orthorhombic TiSe(1 0 0) slab in Pnma, no. 62, slab thickness = 9.6 Å by DFT (PBEsol) => density of states within about 0.2 eV of the Fermi energy 0.791 states/eV per atom